Simulation summary

## a single Al adatom on Al(111) with Zr in a quarter of its top layer
r2SCAN+rVV10 results
remark: the added element's arrangement is assumed
nearest Al neighbor distance in the transition-state geometry of the most favorable hop: 2.55 Å
z<sub>TS</sub> − z<sub>top</sub>(clean) for the lowest-barrier hop: 1.90 Å
absolute value of the Hirshfeld-projected spin moment on the adatom, easiest-hop TS: 0.00 μ_B